DFT results

We ran HSE06-D3(BJ)//r2SCAN+rVV10 on the reaction Ta-O-H* + AlMe3 → Ta-O-AlMe2* + CH4 (next cycle's ligand exchange; following O-H* + TaCl5 → O-TaCl4* + HCl and then O-TaCl4* + H2O → O-TaCl3(OH)* + HCl and then O-TaCl3(OH)* + H2O → O-TaCl2(OH)2* + HCl and then O-TaCl2(OH)2* + H2O → O-TaCl(OH)3* + HCl and then O-TaCl(OH)3* + H2O → O-Ta(OH)4* + HCl; the grafted Ta is bonded to one O and one OH of the surface) on α-cristobalite SiO2(101) slab with 4.9 single Si–OH groups per square nanometer of surface (1.63 nm² cell) (remark: not checked against measurements) and found that its adsorption energy before reaction (negative if bound) is -1.49 eV, its reaction energy (from the separated reactants to the separated products) is -2.65 eV, its reaction energy (from the separated reactants to the separated products, at the best site found) is -2.78 eV, its reaction energy (from the separated reactants to the adsorbed products, before desorption) is -2.74 eV and its desorption energy of the gaseous product is 0.10 eV.